DFT results

| compound | system | functional | remark | result |
|---|---|---|---|---|
| fluorine at the coincidence-lattice interface of copper (111) with the titanium-terminated (111) face of TiN | area per solute 0.66 nm², supercell with 4:3 surface cells, rotation angle 30°, in-plane strains in TiN of -2.4% and -2.4% | GGA-PBEsol | not checked against measurements; an idealized interface, with no sites tried inside the TiN | min E_seg vs. substitutional solute in bulk Cu (E_seg < 0: segregation favored) -1.60 eV |
| Pt at the Cu(111)/α-quartz SiO₂(0001) coincidence interface with O-terminated SiO₂ | substitution at the most compressed Cu site, coverage one solute per 0.66 nm², 4 and 1 surface cells matched, relative rotation 0°, SiO₂ strained 2.8% and 2.8% | r²SCAN | not checked against measurements; an idealized interface, with no sites tried inside the SiO2 | solute binding energy relative to a substitutional site in bulk Cu, negative if bound 0.09 eV |
| tungsten at the Σ17 (410)[001] symmetric tilt boundary in face-centered cubic copper | solute coverage of one atom per 0.79 nm² | GGA-PBEsol | the same calculation in r2SCAN missed its lab check | min E_seg vs. substitutional solute in bulk Cu (E_seg < 0: segregation favored) -0.69 eV |
| La at the coincidence interface of Cu(111) with bcc Ta(110) | area per solute 0.78 nm², surface cell ratio 14:10, relative rotation 10.2°, residual Ta strain 3.1% / -2.7% | RPBE | not checked against measurements; an idealized interface, with no sites tried inside the Ta | min E_seg vs. substitutional solute in bulk Cu (E_seg < 0: segregation favored) -0.92 eV |
| Ir at the coincidence interface of Cu(111) with Ru(0001) | substituting on the most open Cu site, one solute atom per 0.72 nm², matched at 13:12 surface cells, rotated by 16.1°, Ru strained by -2.7% and -2.7% | r²SCAN | not checked against measurements; an idealized interface, with no sites tried inside the Ru | solute binding energy relative to a substitutional site in bulk Cu, negative if bound 0.01 eV |